Calculated properties

substitutional F on the O site in the TiN(111)/m-HfO2(001)/TiN(111) metal–insulator–metal stack, 2.2 Å from the electrode's outer plane at interface 1, at a site bonded to 2 Hf + 1 Ti, 6.3×10¹³ per cm² / r2SCAN (remark: one site in one model; only its sign was checked against measurements) / Δφ_bn (positive if EWF rises): -0.06 eV